First-principles data

At the HSE06 level, Zn₄HgS₂Te₃ in #8 (-0.75% biaxial strain in the (001) plane) shows a calculated direct band gap of 1.484 eV, an E_strain of 0.883 meV/atom and a direction-averaged in-plane stress σip (positive for tension) of -0.636 GPa.

At the PBEsol level, GaCo₂YCa in #44 shows a formation energy of -0.24 eV per atom.

At the PBEsol level, AlCuFe₂C in #123 shows a formation energy of -0.05 eV per atom.

At the r2SCAN level, C₆H₂Cl₂O₄ in #14 (+2% biaxial strain in the (001) plane, other dimensions held) shows a CBM effective mass of 3.79 m_0.

According to PET-OMat-S (machine-learned potential), CsCl-type GaCo (+1.5% biaxial strain in the (111) plane, other dimensions held) has an E_strain of 6.509 meV/atom and a direction-averaged in-plane stress σip (positive for tension) of 5.568 GPa.

According to r2SCAN, NiPd2Co in I4/mmm (remark: doubtful: it relaxed to a cell whose proportions differ from the given one's by over 8%) has a bulk modulus B of 183 GPa.

At the r²SCAN-L level, ordered In₀.₂₅Al₀.₇₅Sb in #69 shows a mean atomic volume of 24.8 Å3/atom.

At the PET-MAD-S 1.6 (machine-learned potential) level, AlAgMg₂S₄ in #40 shows an isotropic shear modulus μ (Hill approximation) of 20.31 GPa, a VRH Young's modulus of 55.02 GPa, a Γ-point frequency of the computational cell's topmost phonon branch of 471.8 cm^-1, an E − E(I4̄2m ordering) of 32.99 meV/atom, a Poisson's ratio (Voigt–Reuss–Hill average) of 0.355 and an isotropic aggregate VP of 5.540 km/s.

At the r2SCAN level, NiNb₅ in #65 (-2% uniaxial strain along [001]) shows a longest center-to-vertex distance in the Nb coordination polyhedron of 3.288 Å and a mean transverse normal strain of 0.707 %.

According to N12, NiPdRu₂SiGe₃ in #1 (P1 order with 17% unlike pairs) (remark: doubtful: it includes the strain energy of another functional's geometry) has an E − E(Cm ordering) of -7.680 meV/atom.

At the PBEsol level, RhFe₃Si₄ in #146 (remark: without LO-TO splitting) shows a highest phonon wavenumber at q = 0 (without LO–TO splitting) of 450 cm^-1.

According to PBEsol, CrMg₃O₆ in #146 (on the lattice of Mg3MoO6) has an elastic constant C33 of 137.7 GPa, an elastic constant C44 of 18.06 GPa, a Poisson's ratio (Voigt–Reuss–Hill average) of 0.281, an isotropic aggregate VP of 5.812 km/s, a speed of sound (shear waves, polycrystal) of 3.210 km/s and an elastic Debye temperature θD of 487.0 K.